L21 VCo<sub>2</sub>Sn
functional: HSE06 hybrid DFT
energy of formation: -0.20 eV/atom

CdIn<sub>2</sub>HfO<sub>6</sub> (No. 187)
functional: r2SCAN meta-GGA
energy of formation: -2.05 eV/atom

Hf<sub>2</sub>Nb<sub>2</sub>C<sub>3</sub> (No. 12)
functional: DFT (PBEsol)
energy of formation: -0.82 eV/atom

Ge8H19AlCl2N2 (P2_1, no. 4)
functional: rev-vdW-DF2
remark: doubtful: it includes the strain energy of another functional's geometry
energy of formation: -0.03 eV/atom